HgTe (P3221), at 1 GPa by r2SCAN → lowest optical phonon at the zone centre (negative if imaginary) 22.46 cm⁻¹
Hf2Si4TaTi (Pm, no. 6) by SevenNet-0 (machine-learned potential) → energy of formation -0.76 eV/atom